When TiSnPb2O6 (P4/mmm, #123) is calculated with DFT (LDA), the average volume per atom is 12.5 Å3/atom. We ran LAK on Sc2OSeTe (R3m, #160) and found that its density of states N(E) averaged over approximately EF ± 0.4 eV is 0.106 states/eV per atom. We ran DFT (r2SCAN) on Ga2B3N4P (Imm2, #44) (constrained to the Al2B3N4P lattice) and found that its hole conductivity effective mass (directional harmonic mean) is 0.388 m0. When CaCO3 (Pnma, #62) is calculated with PBE+D3, the effective mass of electrons is 1.32 m0. When TiHfO4 (P-4m2, #115) is calculated with CHGNet 0.3.0 (machine-learned potential), the average volume per atom is 10.8 Å3/atom. We ran PET-OMat-S (machine-learned potential) on Au4AgSb (P-6m2, #187) and found that its average volume per atom is 19.4 Å3/atom. We ran DFT (r2SCAN) on V2TaHfS8 (P2/m, #10) (remark: doubtful: it includes the strain energy of another functional's geometry) and found that its E_f is -1.11 eV per atom. We ran PBE+U on Rh3Cr2Sr6O15 (R32, #155) and found that its E_f is -2.41 eV per atom. When Ge5C3 (Pmm2, #25) is calculated with GFN1-xTB (tight binding), the Hill shear modulus is 72.52 GPa and the VRH Young's modulus is 181.2 GPa. We ran DFT (r2SCAN) on ZrSnSe4 (I-4, #82) ((001) plane strained biaxially by +1%) and found that its a-axis lattice constant is 6.082 Å, its unit cell dimension c is 10.78 Å, its density is 4.380 g cm⁻³, its mean nearest-neighbour distance is 2.547 Å, its shortest Se–neighbor distance in the first coordination shell is 2.547 Å and its maximum distance from Se to its first-shell neighbors is 2.550 Å. When Rb2Na2PBr (P4mm) is calculated with PET-MAD-S 1.6 (machine-learned potential), the minimum optical phonon frequency ω_min at the Γ point (imaginary modes negative) is 50.39 cm-1. We ran PBE0 on Cd3Na2Te4 (P-43m, #215) (constrained to the Na2Mg3Te4 lattice) and found that its calculated energy band gap is 2.60 eV.